First-principles data

SevenNet-0 (machine-learned potential) run on CrTiCuS4 (#74) finished: mixing energy relative to CuTi2S4 and CuCr2S4 in the Fd-3m structure = -8.920 meV atom⁻¹